Computed values

r2SCAN run on tetragonal Ca1 Fe1 Ge2 Mn1(103) (I-4m2) finished: surface energy γ = 1.0 J/m2